Computed values

A neutral O vacancy (V_O) in Lu6WO12 in R-3 (18f site at (0.03, 0.18, 0.89), O-rich conditions) was studied in r2SCAN, where its energy of formation with atoms fixed at their unrelaxed positions equals 6.64 eV and its variation of the total magnetic moment equals 0.0 μ_B.